Calculations on an O_i center in Ga3Au3Ca (P21/m, #11) with r2SCAN meta-GGA (remark: with the framework broken) yield an interstitial oxygen binding energy of 2.30 eV.

Calculations on an O_i center in Cu4ZrGdSi4 (P4/mmm, #123) with r2SCAN meta-GGA yield an interstitial oxygen binding energy of 1.81 eV, a relaxation volume of one O interstitial of 8.8 Å^3 and a M_tot(host cell + one O atom) − M_tot(host cell) of 0.00 Bohr magnetons.

Calculations on an O_i center in NiCo3 (P63/mmc, #194) with r2SCAN meta-GGA yield an interstitial oxygen binding energy of 0.15 eV, a relaxation volume of one O interstitial of 10.8 Å^3 and a M_tot(host cell + one O atom) − M_tot(host cell) of 2.15 Bohr magnetons.

Calculations on an O_i center in Mn4Si7 (P-4c2, #116) with r2SCAN meta-GGA (remark: with the framework broken) yield an interstitial oxygen binding energy of 0.07 eV.

Calculations on interstitial O in BaAu2Zn3 (C2/m) with r2SCAN meta-GGA yield an interstitial oxygen binding energy of 3.45 eV, a relaxation volume of one O interstitial of 7.3 Å^3 and a M_tot(host cell + one O atom) − M_tot(host cell) of 0.00 Bohr magnetons.

Calculations on an O_i center in AgCu (P4/nmm, #129) with r2SCAN meta-GGA yield an interstitial oxygen binding energy of 0.56 eV, a relaxation volume of one O interstitial of 13.3 Å^3 and a M_tot(host cell + one O atom) − M_tot(host cell) of 0.00 Bohr magnetons.

With BEEF-vdW, we obtain for an O_i center in InPt5 (Cmmm, #65) an interstitial oxygen binding energy of -1.12 eV, a relaxation volume of one O interstitial of 13.6 Å^3 and a M_tot(host cell + one O atom) − M_tot(host cell) of 0.00 Bohr magnetons.

Calculations on an O_i center in Ga2Ba2O5 (Pbca, #61) with r2SCAN meta-GGA yield an interstitial oxygen binding energy of -0.78 eV, a relaxation volume of one O interstitial of 14.5 Å^3 and a M_tot(host cell + one O atom) − M_tot(host cell) of 0.00 Bohr magnetons.

With r2SCAN meta-GGA, we obtain for an O_i center in TaGe (P213, #198) an interstitial oxygen binding energy of 1.61 eV, a relaxation volume of one O interstitial of 8.7 Å^3 and a M_tot(host cell + one O atom) − M_tot(host cell) of 0.00 Bohr magnetons.

Calculations on interstitial O in Ca2Pd9As3 (C2/c) with r2SCAN meta-GGA yield an interstitial oxygen binding energy of 1.48 eV, a relaxation volume of one O interstitial of 9.3 Å^3 and a M_tot(host cell + one O atom) − M_tot(host cell) of 0.00 Bohr magnetons.

Calculations on an O_i center in W7Ta (Im-3m, #229) with r2SCAN meta-GGA (remark: sensitive to the k-mesh) yield an interstitial oxygen binding energy of -0.30 eV.

Calculations on interstitial O in ZnGa (Cmcm) with r2SCAN meta-GGA yield an interstitial oxygen binding energy of 2.14 eV, a relaxation volume of one O interstitial of 13.2 Å^3 and a M_tot(host cell + one O atom) − M_tot(host cell) of 0.00 Bohr magnetons.

With r2SCAN meta-GGA, we obtain for an O_i center in V2Ta2C3 (C2/m, #12) an interstitial oxygen binding energy of 2.75 eV, a relaxation volume of one O interstitial of 4.0 Å^3 and a M_tot(host cell + one O atom) − M_tot(host cell) of 0.00 Bohr magnetons.

With r2SCAN meta-GGA, we obtain for an O_i center in MoW7 (Im-3m, #229) an interstitial oxygen binding energy of -0.61 eV, a relaxation volume of one O interstitial of 9.2 Å^3 and a M_tot(host cell + one O atom) − M_tot(host cell) of 0.00 Bohr magnetons.

Calculations on interstitial O in ZnZr8N4 (I4/m) with r2SCAN meta-GGA yield an interstitial oxygen binding energy of 4.85 eV, a relaxation volume of one O interstitial of 0.8 Å^3 and a M_tot(host cell + one O atom) − M_tot(host cell) of 0.00 Bohr magnetons.

Calculations on an O_i center in half-Heusler ZnNiSb with DFT (PBEsol) yield an interstitial oxygen binding energy of 0.23 eV, a relaxation volume of one O interstitial of 12.8 Å^3 and a M_tot(host cell + one O atom) − M_tot(host cell) of 0.00 Bohr magnetons.